- Pt(111) without adsorbates, one impact of a neutral 4 eV Xe atom, incident axis tilted 45° from the surface normal, two top-layer Pt atoms 0.94 and 1.90 Å off axis, slab T = 0 K, at the time step of largest force on the projectile: PBEsol on r²SCAN geometries (remark: not checked against measurements; one trajectory, not a mean) relative potential energy (reference: substrate at rest, projectile far from the surface) 0.76 eV
- dimerized Si(100) (2×1) with a single Br chemisorbed on every dimer atom, one impact of a neutral 25 eV Ar atom, incident along the normal, aimed at a point 0.1 Å from the highest atom, which is Br, on a line that passes 0.10 Å from Br 2.1 Å above the top and 0.70 Å from Si at the top, slab at 0 K, at the moment of the greatest force on the projectile: PBEsol on r²SCAN geometries (remark: not checked against measurements; one trajectory, not a mean) relative potential energy (reference: substrate at rest, projectile far from the surface) 16.98 eV
- amorphous Si3N4 with NH2 and NH (rearranged configuration), one impact of a neutral 35 eV Ar atom, incident along the normal, aimed at a point 0.1 Å from the middle of the widest gap between the top atoms, on a line that passes 1.87 Å from H 2.1 Å below the top and 0.54 Å from N 3.1 Å below the top, slab at 0 K, at the moment of the greatest force on the projectile: HSE06 on r²SCAN geometries (remark: not checked against measurements; one trajectory, not a mean; a learned potential made the glass) relative potential energy (reference: substrate at rest, projectile far from the surface) 12.28 eV
- fluorinated (-111)-oriented surface of monoclinic-phase HfO2 with fluorine at 18.3 atoms per square nanometre, one impact of a neutral 35 eV Ar atom, incident along the normal, aimed at a point 0.1 Å from the middle of the widest gap between the top atoms, on a line that passes 1.73 Å from F 1.0 Å above the top and 1.85 Å from F 0.3 Å above the top, slab at 0 K, at the moment of the greatest force on the projectile: RPBE on r²SCAN geometries (remark: not checked against measurements; one trajectory, not a mean) relative potential energy (reference: substrate at rest, projectile far from the surface) 26.31 eV
- W(100) without adsorbates, one impact of a neutral 8 eV He atom, incident along the normal, on a line that passes 0.19 Å from W 1.5 Å below the top and 0.21 Å from W 4.7 Å below the top, slab at 0 K, at the moment of the greatest force on the projectile: r2SCAN meta-GGA (remark: not checked against measurements; one trajectory, not a mean) relative potential energy (reference: substrate at rest, projectile far from the surface) 7.35 eV
- amorphous SiO2 with 4.1 Si-CH3 per nm², one impact of a neutral 25 eV Ar atom, incident along the normal, aimed at a point 0.1 Å from the highest Si atom, on a line that passes 1.28 Å from H 1.7 Å above the top and 1.40 Å from C 0.8 Å above the top, slab at 0 K, at the moment of the greatest force on the projectile: RPBE on r²SCAN geometries (remark: not checked against measurements; one trajectory, not a mean; a learned potential made the glass) relative potential energy (reference: substrate at rest, projectile far from the surface) 13.81 eV
- Mo(110) without adsorbates, one impact of a neutral 15 eV Ar atom, 0° off normal, aimed 0.1 Å from the uppermost Mo, initial line of flight 0.10 Å from top Mo and 1.47 Å from Mo at depth 2.1 Å, T_sub = 0 K, at the time step with the largest force on the projectile: RPBE on r²SCAN geometries (remark: not checked against measurements; one trajectory, not a mean) relative potential energy (reference: substrate at rest, projectile far from the surface) 11.94 eV
- graphite(0001), one impact of a neutral 14 eV Ar atom, incident at 45° from the normal, on a line that passes 2.00 Å from C at the top and 1.01 Å from C at the top, slab at 0 K, at the moment of the greatest force on the projectile: r²SCAN+rVV10 on r²SCAN geometries (remark: not checked against measurements; one trajectory, not a mean) relative potential energy (reference: substrate at rest, projectile far from the surface) 5.18 eV
- monolayer MoS2, one impact of a neutral 25 eV He atom, incident along the normal, aimed at a point 0.1 Å from the highest Mo atom, on a line that passes 1.77 Å from S at the top and 1.80 Å from S at the top, slab at 0 K, at the moment of the greatest force on the projectile: r²SCAN+rVV10 on r²SCAN geometries (remark: not checked against measurements; one trajectory, not a mean) relative potential energy (reference: substrate at rest, projectile far from the surface) 23.97 eV
- Cl:Si0.5Ge0.5(100)-2×1 with one terminal Cl on each of the two atoms of every dimer, one impact of a neutral 25 eV Ar atom, incident along the normal, aimed at a point 0.1 Å from the middle of the widest gap between the top atoms, on a line that passes 1.85 Å from Ge 1.2 Å below the top and 0.23 Å from Ge 2.5 Å below the top, slab at 0 K, at the moment of the greatest force on the projectile: RPBE on r²SCAN geometries (remark: not checked against measurements; one trajectory, not a mean) relative potential energy (reference: substrate at rest, projectile far from the surface) 18.33 eV
- Ru(0001) without adsorbates, one impact of a neutral 25 eV Cl atom, 0° off normal, aimed 0.1 Å from the uppermost Ru, initial line of flight 0.10 Å from top Ru and 1.48 Å from Ru at depth 2.0 Å, T_sub = 0 K, at the time step with the largest force on the projectile: r2SCAN meta-GGA (remark: not checked against measurements; one trajectory, not a mean) relative potential energy (reference: substrate at rest, projectile far from the surface) 18.45 eV